First-principles data

At the r2SCAN level, the cubic As1 Au1 Bi1(100) surface in P213 shows an adsorption energy of whole O2 in r2SCAN of -0.46 eV.